DFT results

formula  symmetry  system  functional  remark  result
W4Ti3(0001) surface  R-3m  19.0 Å thick  DFT-PBEsol  -  work function φ 4.6 eV
Nb5WC2N4  Imm2  Ti substituting for Nb (site 1 of 3), 1 in 10  DFT-HSE06  -  ΔE_sub -0.1 eV
TlMoOI4  P1  neutral vacancy on the I sublattice (site 2 of 2), 28-atom host supercell  r2SCAN+rVV10  not the ground state  calculated largest energy gap near the Fermi level 0.333 eV; calculated energy gap between occupied and unoccupied states 0.333 eV
Bi6As2SbS11  Cm  intermediate pair configuration  DFT-HSE06  -  calculated largest energy gap near the Fermi level 1.038 eV; calculated energy gap between occupied and unoccupied states 1.038 eV